ZrCu5 (F-43m) by PBEsol => ξ_clean 362 nm, λep⟨(ħω)²⟩ 155 meV², superconducting gap variation over the Fermi surface 52 %, London penetration depth λL in the clean limit 59 nm, electron-phonon-coupling-weighted log-average phonon energy 15.7 meV
monoclinic CaSb2 (P21/m, no. 11) by PBEsol => ξ_clean 1320 nm, λep⟨(ħω)²⟩ 58 meV², superconducting gap variation over the Fermi surface 176 %, London penetration depth λL in the clean limit 49 nm, electron-phonon-coupling-weighted log-average phonon energy 8.2 meV
B2 ScPd by PBEsol => ξ_clean 4417 nm, λep⟨(ħω)²⟩ 84 meV², London penetration depth λL in the clean limit 35 nm, electron-phonon-coupling-weighted log-average phonon energy 11.1 meV
rock-salt InAs by PBEsol => ξ_clean 96 nm, λep⟨(ħω)²⟩ 141 meV², superconducting gap variation over the Fermi surface 53 %, London penetration depth λL in the clean limit 38 nm, electron-phonon-coupling-weighted log-average phonon energy 10.5 meV
hexagonal Ac2Cu2I (P-6m2, no. 187) by PBEsol => ξ_clean 3155 nm, λep⟨(ħω)²⟩ 41 meV², London penetration depth λL in the clean limit 73 nm, electron-phonon-coupling-weighted log-average phonon energy 7.1 meV
cubic ZrHg3 (Pm-3m, no. 221) by PBEsol => ξ_clean 418 nm, λep⟨(ħω)²⟩ 64 meV², superconducting gap variation over the Fermi surface 55 %, London penetration depth λL in the clean limit 53 nm, electron-phonon-coupling-weighted log-average phonon energy 8.8 meV
cubic Li2PdIn (F-43m, no. 216) by PBEsol => ξ_clean 8995 nm, λep⟨(ħω)²⟩ 162 meV², London penetration depth λL in the clean limit 32 nm, electron-phonon-coupling-weighted log-average phonon energy 11.6 meV
tetragonal Ta2Be (I4/mcm, no. 140) by PBEsol => ξ_clean 136 nm, λep⟨(ħω)²⟩ 361 meV², superconducting gap variation over the Fermi surface 43 %, London penetration depth λL in the clean limit 57 nm, electron-phonon-coupling-weighted log-average phonon energy 15.1 meV
hexagonal AlHf3N2 (P63/mmc, no. 194) by PBEsol => ξ_clean 977 nm, λep⟨(ħω)²⟩ 524 meV², London penetration depth λL in the clean limit 81 nm, electron-phonon-coupling-weighted log-average phonon energy 24.4 meV
cubic V6TcSi (Pm-3, no. 200) by PBEsol => ξ_clean 213 nm, λep⟨(ħω)²⟩ 353 meV², superconducting gap variation over the Fermi surface 52 %, London penetration depth λL in the clean limit 71 nm, electron-phonon-coupling-weighted log-average phonon energy 25.4 meV
trigonal LaCuSnH (P-3m1, no. 164) by PBEsol => ξ_clean 4836 nm, λep⟨(ħω)²⟩ 585 meV², London penetration depth λL in the clean limit 65 nm, electron-phonon-coupling-weighted log-average phonon energy 15.7 meV
orthorhombic HfMoRe (Imma, no. 74) by PBEsol => ξ_clean 85 nm, λep⟨(ħω)²⟩ 230 meV², superconducting gap variation over the Fermi surface 46 %, London penetration depth λL in the clean limit 55 nm, electron-phonon-coupling-weighted log-average phonon energy 15.6 meV, depairing current density Jd of the defect-free crystal 39 MA/cm²
cubic CaPb3 (Pm-3m, no. 221) by PBEsol => ξ_clean 6782 nm, λep⟨(ħω)²⟩ 33 meV², London penetration depth λL in the clean limit 51 nm, electron-phonon-coupling-weighted log-average phonon energy 7.6 meV, depairing current density Jd of the defect-free crystal 1 MA/cm²
tetragonal RbAgF3 (I4/mcm, no. 140) by PBEsol => ξ_clean 919 nm, λep⟨(ħω)²⟩ 195 meV², London penetration depth λL in the clean limit 89 nm, electron-phonon-coupling-weighted log-average phonon energy 14.5 meV